{"formula": "bond cleavage in H₂O* to yield OH* and H* on Mo(110) with an acetylacetonate adlayer of 2.3 ligands nm⁻²", "case": "1.75 nm² cell, acac: acetylacetonate", "xc": "harmonic transition-state theory on RPBE//rev-vdW-DF2", "remark": "the layer rearranges into a lower form than its reference; the layer has a lower arrangement that the search missed; the barrier may be too high, as the path starts above the reactants' lowest state", "log10(k_rev/s⁻¹) at 300 °C, per site at unit coverages": -0.7}
{"formula": "reaction Ru(C2H5)Cp(CO)2* + O* → Ru(C2H4)Cp(CO)2* + OH* on Ru(10-11)", "xc": "harmonic transition-state theory on optB88-vdW//rev-vdW-DF2", "remark": "the same calculation in rev-vdW-DF2 missed its lab check on barriers; a ligand is bound by another atom than usual; an adsorbate's ring lies on the surface, and has nearly left its metal; the barrier may be far too high, as the path may not begin at the reactant's lowest pose; only an estimate, as no saddle converged; further bonds break past the saddle", "log10(k_rev/s⁻¹) at 300 °C, per site at unit coverages": -7.7}
{"formula": "reaction cyclo[CH(SiI₂)CHCHCHCH]* → cyclo[CH(SiI)CHCHCHCH]* + I* on Ni/Si-terminated NiSi(010) (axes b < a < c)", "xc": "harmonic transition-state theory on r2SCAN+rVV10//rev-vdW-DF2", "remark": "the same calculation in rev-vdW-DF2 missed its lab check on barriers", "log10(k_rev/s⁻¹) at 300 °C, per site at unit coverages": 7.7}